Computed values

With r2SCAN, we obtain for Fe3Pd4 in C2/m a lowest E$_f$ (antisite pair) of 0.01 eV. With r2SCAN, we obtain for MnSn$_3$ intermetallic in P$\bar{1}$ (remark: another defect is cheaper) a lowest E$_f$ (antisite pair) of 1.14 eV. Calculations on YMgPd intermetallic in P$\bar{6}$2m with r2SCAN yield a lowest E$_f$ (antisite pair) of 0.78 eV. Calculations on AgCuCdSiTe4 in I-4 (elements: metals) with r2SCAN yield a lowest E$_f$ (antisite pair) of 0.21 eV. Calculations on PdTe5 in P2/m with r2SCAN+rVV10 yield a lowest E$_f$ (antisite pair) of 0.70 eV. With r2SCAN, we obtain for SrYAgSe$_3$ (strontium yttrium silver selenide) in Cmcm (elements: metals) a lowest E$_f$ (antisite pair) of 1.16 eV. With r2SCAN, we obtain for FeNi$_7$ intermetallic in Fm$\bar{3}$m a lowest E$_f$ (antisite pair) of -0.10 eV. With r2SCAN, we obtain for KVMoO$_6$ (potassium vanadium molybdenum oxide) in Pnma a lowest E$_f$ (antisite pair) of 0.08 eV. Calculations on GdAgSe2 in R-3m (elements: metals) with r2SCAN yield a lowest E$_f$ (antisite pair) of 0.39 eV. With r2SCAN, we obtain for YFe$_2$Ge$_2$ (yttrium iron germanide) in I4/mmm a lowest E$_f$ (antisite pair) of 2.30 eV. Calculations on Ba$_2$Cu$_2$ThTe$_5$ (barium copper thorium telluride) in C2/m with r2SCAN (remark: another defect is cheaper) yield a lowest E$_f$ (antisite pair) of 1.33 eV. With r2SCAN, we obtain for HoNiSb$_2$ (holmium nickel antimonide) in P4/nmm (remark: another defect is cheaper) a lowest E$_f$ (antisite pair) of 2.61 eV. Calculations on CaGaP (calcium gallium phosphide) in Pnma with r2SCAN yield a lowest E$_f$ (antisite pair) of 2.59 eV. Calculations on Ca$_2$Zn$_2$P$_3$ (calcium zinc phosphide) in C2/m with r2SCAN yield a lowest E$_f$ (antisite pair) of 2.39 eV. With r2SCAN, we obtain for NbMo2Si6 in I4/mmm a lowest E$_f$ (antisite pair) of 0.16 eV. Calculations on ScMg$_3$Zn$_4$ intermetallic in P4/mmm with r2SCAN yield a lowest E$_f$ (antisite pair) of 0.25 eV. With r2SCAN, we obtain for La$_3$AlTe$_6$ (lanthanum aluminum telluride) in Cmc2$_1$ a lowest E$_f$ (antisite pair) of 2.15 eV. Calculations on SrZnO$_2$ (strontium zincate) in Pnma with HSE06 yield a lowest E$_f$ (antisite pair) of 2.53 eV. With r2SCAN+rVV10, we obtain for AsSb$_2$Se$_2$ in C2/m a lowest E$_f$ (antisite pair) of 0.25 eV. Calculations on Sr2Cd2P3 in C2/m with r2SCAN yield a lowest E$_f$ (antisite pair) of 2.26 eV. Calculations on FeSi$_3$ (iron silicide) in P2$_1$/m with r2SCAN yield a lowest E$_f$ (antisite pair) of 3.11 eV. Calculations on La2URu2 in #15 with r2SCAN yield a lowest E$_f$ (antisite pair) of 1.06 eV. With r2SCAN, we obtain for Ni$_7$Pd intermetallic in Fm$\bar{3}$m a lowest E$_f$ (antisite pair) of -0.26 eV. With r2SCAN+rVV10, we obtain for Cu2InAlSe4 in I-4 a lowest E$_f$ (antisite pair) of 0.07 eV.